Calculated properties

r2SCAN meta-GGA gives Heusler FeCo2Ge [Fm-3m] (-3% biaxial strain in the (110) plane, other dimensions held) (remark: doubtful: the average over energy may be far from the value at the Fermi level itself, and can even change the other way) a mean density of states in a window of roughly ±0.2 eV centred on EF of 0.224 states/eV per atom, an average Fermi velocity of 7.093 10⁵ m/s and a spin polarization around the Fermi energy of 26.83 %.

vdW-DF-cx predicts that AlMg [C2/m] (keeping the MgGa lattice) has a mean density of states in a window of roughly ±0.2 eV centred on EF of 0.444 states/eV per atom.

HSE03 predicts that Ni₇Fe₃ [C2/m] has a mean density of states in a window of roughly ±0.2 eV centred on EF of 0.211 states/eV per atom, a spin polarization around the Fermi energy of 0.05 % and a largest local spin magnetic moment μ_spin of 3.474 μB.

r2SCAN+SOC predicts that Ta [Fd-3m] has a mean density of states in a window of roughly ±0.2 eV centred on EF of 1.038 states/eV per atom.

PBEsol+SOC gives GdMn2Si2 [I4/mmm] (-0.8% biaxial strain in the (001) plane) a mean density of states in a window of roughly ±0.2 eV centred on EF of 0.535 states/eV per atom, a largest local spin magnetic moment μ_spin of 6.722 μB and a largest orbital moment magnitude on any atom of 0.025 μB.

DFT (PBEsol) predicts that VSe₂ [P4₂/mnm] has a mean density of states in a window of roughly ±0.2 eV centred on EF of 0.862 states/eV per atom, a spin polarization around the Fermi energy of 16.67 % and a largest local spin magnetic moment μ_spin of 0.257 μB.

HISS predicts that TaCrPt6 [P-6m2] has a mean density of states in a window of roughly ±0.2 eV centred on EF of 0.437 states/eV per atom, a spin polarization around the Fermi energy of -16.13 % and a largest local spin magnetic moment μ_spin of 3.531 μB.

DFT (PBEsol) predicts that Pt5Ni4Au [P4/mmm] has a mean density of states in a window of roughly ±0.2 eV centred on EF of 1.388 states/eV per atom, a spin polarization around the Fermi energy of -37.53 %, a largest local spin magnetic moment μ_spin of 0.667 μB, an E_MCA (positive: easy axis, negative: easy plane) of 0.361 meV/atom, a magneto-crystalline anisotropy energy (MAE) per volume (positive values favour an easy axis) of 4.301 MJ/m³ and a local orbital moment on the most magnetic species of 0.017 μB.

rSCAN gives ordered BaCuP₀.₅As₀.₅ [P-6m2] (+3% biaxial strain parallel to (10-10)) a mean density of states in a window of roughly ±0.2 eV centred on EF of 0.136 states/eV per atom.

HLE17 gives Re2MoTe6 [C2/m] a mean density of states in a window of roughly ±0.2 eV centred on EF of 0.700 states/eV per atom.

BEEF-vdW gives ordered NiMoSi₁.₅Ge₀.₅ [P4mm] a mean density of states in a window of roughly ±0.2 eV centred on EF of 0.763 states/eV per atom.

r2SCAN meta-GGA predicts that CuCo₄Ta [F-43m] (+1.5% biaxial strain parallel to (001)) has a mean density of states in a window of roughly ±0.2 eV centred on EF of 1.019 states/eV per atom, a spin polarization around the Fermi energy of -53.93 % and a largest local spin magnetic moment μ_spin of 1.526 μB.